- Y<sub>6</sub>Bi<sub>3</sub>SbTe<sub>2</sub> [No. 12]: r2SCAN+rVV10 orbital-resolved DOS at E<sub>F</sub> for Y 4d (eV⁻¹ per Y atom) 0.50, orbital-resolved DOS at E<sub>F</sub> for Bi 6s (eV⁻¹ per Bi atom) 0.003, orbital-resolved DOS at E<sub>F</sub> for Bi 6p (eV⁻¹ per Bi atom) 0.082, orbital-resolved DOS at E<sub>F</sub> for Sb 5s (eV⁻¹ per Sb atom) 0.003, orbital-resolved DOS at E<sub>F</sub> for Sb 5p (eV⁻¹ per Sb atom) 0.066, orbital-resolved DOS at E<sub>F</sub> for Te 5s (eV⁻¹ per Te atom) 0.004
- Mg4Au2In [R-3m]: r2SCAN orbital-resolved DOS at E<sub>F</sub> for Au 5d (eV⁻¹ per Au atom) 0.047, orbital-resolved DOS at E<sub>F</sub> for In 5s (eV⁻¹ per In atom) 0.12, orbital-resolved DOS at E<sub>F</sub> for In 5p (eV⁻¹ per In atom) 0.45
- La<sub>4</sub>GaSn<sub>3</sub> [No. 25]: r2SCAN orbital-resolved DOS at E<sub>F</sub> for La 5d (eV⁻¹ per La atom) 0.70, orbital-resolved DOS at E<sub>F</sub> for La 4f (eV⁻¹ per La atom) 0.055, orbital-resolved DOS at E<sub>F</sub> for Ga 4s (eV⁻¹ per Ga atom) 0.010, orbital-resolved DOS at E<sub>F</sub> for Ga 4p (eV⁻¹ per Ga atom) 0.19, orbital-resolved DOS at E<sub>F</sub> for Sn 5s (eV⁻¹ per Sn atom) 0.009, orbital-resolved DOS at E<sub>F</sub> for Sn 5p (eV⁻¹ per Sn atom) 0.20
- ZrCl [R-3m]: r2SCAN+rVV10 orbital-resolved DOS at E<sub>F</sub> for Zr 4d (eV⁻¹ per Zr atom) 0.43, orbital-resolved DOS at E<sub>F</sub> for Cl 3p (eV⁻¹ per Cl atom) 0.006
- Ni15Zn4Sn [P4/mmm]: r2SCAN orbital-resolved DOS at E<sub>F</sub> for Ni 3d (eV⁻¹ per Ni atom) 0.69, orbital-resolved DOS at E<sub>F</sub> for Zn 3d (eV⁻¹ per Zn atom) 0.022, orbital-resolved DOS at E<sub>F</sub> for Sn 5s (eV⁻¹ per Sn atom) 0.096, orbital-resolved DOS at E<sub>F</sub> for Sn 5p (eV⁻¹ per Sn atom) 0.18
- ZrPdZn [No. 71]: r2SCAN orbital-resolved DOS at E<sub>F</sub> for Zr 4d (eV⁻¹ per Zr atom) 1.02, orbital-resolved DOS at E<sub>F</sub> for Pd 4d (eV⁻¹ per Pd atom) 0.18, orbital-resolved DOS at E<sub>F</sub> for Zn 3d (eV⁻¹ per Zn atom) 0.009
- NbCu [No. 63]: r2SCAN orbital-resolved DOS at E<sub>F</sub> for Nb 4d (eV⁻¹ per Nb atom) 0.90, orbital-resolved DOS at E<sub>F</sub> for Cu 3d (eV⁻¹ per Cu atom) 0.11
- Ta<sub>2</sub>GaC [No. 166]: r2SCAN orbital-resolved DOS at E<sub>F</sub> for Ta 5d (eV⁻¹ per Ta atom) 0.64, orbital-resolved DOS at E<sub>F</sub> for Ga 4s (eV⁻¹ per Ga atom) 0.085, orbital-resolved DOS at E<sub>F</sub> for Ga 4p (eV⁻¹ per Ga atom) 0.22, orbital-resolved DOS at E<sub>F</sub> for C 2p (eV⁻¹ per C atom) 0.10
- SrPd5Sn3 [Cmcm]: r2SCAN orbital-resolved DOS at E<sub>F</sub> for Sr 4d (eV⁻¹ per Sr atom) 0.42, orbital-resolved DOS at E<sub>F</sub> for Pd 4d (eV⁻¹ per Pd atom) 0.25, orbital-resolved DOS at E<sub>F</sub> for Sn 5s (eV⁻¹ per Sn atom) 0.062, orbital-resolved DOS at E<sub>F</sub> for Sn 5p (eV⁻¹ per Sn atom) 0.57
- Np3Te4 [I-43d]: r2SCAN+rVV10 orbital-resolved DOS at E<sub>F</sub> for Np 6d (eV⁻¹ per Np atom) 0.48, orbital-resolved DOS at E<sub>F</sub> for Np 5f (eV⁻¹ per Np atom) 0.69, orbital-resolved DOS at E<sub>F</sub> for Te 5s (eV⁻¹ per Te atom) 0.007, orbital-resolved DOS at E<sub>F</sub> for Te 5p (eV⁻¹ per Te atom) 0.059
- MoRh<sub>2</sub>Pt<sub>6</sub> [No. 136]: r2SCAN orbital-resolved DOS at E<sub>F</sub> for Mo 4d (eV⁻¹ per Mo atom) 0.52, orbital-resolved DOS at E<sub>F</sub> for Rh 4d (eV⁻¹ per Rh atom) 1.42, orbital-resolved DOS at E<sub>F</sub> for Pt 5d (eV⁻¹ per Pt atom) 0.88
- AcCmN<sub>2</sub> [No. 166]: r2SCAN orbital-resolved DOS at E<sub>F</sub> for Ac 6d (eV⁻¹ per Ac atom) 0.015, orbital-resolved DOS at E<sub>F</sub> for Ac 5f (eV⁻¹ per Ac atom) 0.014, curium 6d projected DOS at the Fermi energy per eV per curium atom 0.013, curium 5f projected DOS at the Fermi energy per eV per curium atom 0.030, orbital-resolved DOS at E<sub>F</sub> for N 2p (eV⁻¹ per N atom) 0.051
- Zr<sub>2</sub>AlB<sub>2</sub> [No. 65]: r2SCAN orbital-resolved DOS at E<sub>F</sub> for Zr 4d (eV⁻¹ per Zr atom) 0.47, orbital-resolved DOS at E<sub>F</sub> for Al 3p (eV⁻¹ per Al atom) 0.14, orbital-resolved DOS at E<sub>F</sub> for B 2p (eV⁻¹ per B atom) 0.056
- Sc<sub>3</sub>Pt<sub>4</sub>Si<sub>4</sub> [No. 71]: r2SCAN orbital-resolved DOS at E<sub>F</sub> for Sc 3d (eV⁻¹ per Sc atom) 0.58, orbital-resolved DOS at E<sub>F</sub> for Pt 5d (eV⁻¹ per Pt atom) 0.17, orbital-resolved DOS at E<sub>F</sub> for Si 3p (eV⁻¹ per Si atom) 0.20
- SrY2Ni9 [R-3m]: r2SCAN orbital-resolved DOS at E<sub>F</sub> for Sr 4d (eV⁻¹ per Sr atom) 0.28, orbital-resolved DOS at E<sub>F</sub> for Y 4d (eV⁻¹ per Y atom) 0.37, orbital-resolved DOS at E<sub>F</sub> for Ni 3d (eV⁻¹ per Ni atom) 0.69
- Au<sub>5</sub>Zn<sub>3</sub> [No. 65]: r2SCAN orbital-resolved DOS at E<sub>F</sub> for Au 5d (eV⁻¹ per Au atom) 0.067, orbital-resolved DOS at E<sub>F</sub> for Zn 3d (eV⁻¹ per Zn atom) 0.004
- Y<sub>2</sub>Ni<sub>3</sub>AlSi<sub>4</sub> [No. 115]: r2SCAN orbital-resolved DOS at E<sub>F</sub> for Y 4d (eV⁻¹ per Y atom) 0.40, orbital-resolved DOS at E<sub>F</sub> for Ni 3d (eV⁻¹ per Ni atom) 0.31, orbital-resolved DOS at E<sub>F</sub> for Al 3p (eV⁻¹ per Al atom) 0.11, orbital-resolved DOS at E<sub>F</sub> for Si 3p (eV⁻¹ per Si atom) 0.22
- Zr4Ru5In [P4/mmm]: r2SCAN orbital-resolved DOS at E<sub>F</sub> for Zr 4d (eV⁻¹ per Zr atom) 0.15, orbital-resolved DOS at E<sub>F</sub> for Ru 4d (eV⁻¹ per Ru atom) 0.19, orbital-resolved DOS at E<sub>F</sub> for In 5s (eV⁻¹ per In atom) 0.005, orbital-resolved DOS at E<sub>F</sub> for In 5p (eV⁻¹ per In atom) 0.16
- CrNi<sub>6</sub>Rh<sub>2</sub> [No. 12]: r2SCAN orbital-resolved DOS at E<sub>F</sub> for Cr 3d (eV⁻¹ per Cr atom) 0.97, orbital-resolved DOS at E<sub>F</sub> for Ni 3d (eV⁻¹ per Ni atom) 1.01, orbital-resolved DOS at E<sub>F</sub> for Rh 4d (eV⁻¹ per Rh atom) 0.75
- Ga<sub>3</sub>Bi [No. 99]: r2SCAN orbital-resolved DOS at E<sub>F</sub> for Ga 4s (eV⁻¹ per Ga atom) 0.10, orbital-resolved DOS at E<sub>F</sub> for Ga 4p (eV⁻¹ per Ga atom) 0.25, orbital-resolved DOS at E<sub>F</sub> for Bi 6s (eV⁻¹ per Bi atom) 0.027, orbital-resolved DOS at E<sub>F</sub> for Bi 6p (eV⁻¹ per Bi atom) 0.49
- Rh<sub>2</sub>AlSi [No. 63]: r2SCAN orbital-resolved DOS at E<sub>F</sub> for Rh 4d (eV⁻¹ per Rh atom) 0.38, orbital-resolved DOS at E<sub>F</sub> for Al 3p (eV⁻¹ per Al atom) 0.15, orbital-resolved DOS at E<sub>F</sub> for Si 3p (eV⁻¹ per Si atom) 0.18
- SrMg<sub>2</sub>Cu<sub>2</sub>Sn<sub>2</sub> [No. 166]: r2SCAN orbital-resolved DOS at E<sub>F</sub> for Sr 4d (eV⁻¹ per Sr atom) 0.42, orbital-resolved DOS at E<sub>F</sub> for Cu 3d (eV⁻¹ per Cu atom) 0.053, orbital-resolved DOS at E<sub>F</sub> for Sn 5s (eV⁻¹ per Sn atom) 0.008, orbital-resolved DOS at E<sub>F</sub> for Sn 5p (eV⁻¹ per Sn atom) 0.28
- BaCd<sub>2</sub>Ge<sub>2</sub> [No. 139]: r2SCAN orbital-resolved DOS at E<sub>F</sub> for Ba 5d (eV⁻¹ per Ba atom) 0.21, orbital-resolved DOS at E<sub>F</sub> for Cd 4d (eV⁻¹ per Cd atom) 0.007, orbital-resolved DOS at E<sub>F</sub> for Ge 4s (eV⁻¹ per Ge atom) 0.028, orbital-resolved DOS at E<sub>F</sub> for Ge 4p (eV⁻¹ per Ge atom) 0.19
- LaY<sub>2</sub>Mg [No. 123]: r2SCAN orbital-resolved DOS at E<sub>F</sub> for La 5d (eV⁻¹ per La atom) 0.74, orbital-resolved DOS at E<sub>F</sub> for La 4f (eV⁻¹ per La atom) 0.078, orbital-resolved DOS at E<sub>F</sub> for Y 4d (eV⁻¹ per Y atom) 0.90